Crystal & Space group & Method & E_form [eV per atom] \\
\hline
CoAl6 & Cmcm & r2SCAN & -0.2 \\
YUS2 & R-3m & r2SCAN & -2.0 \\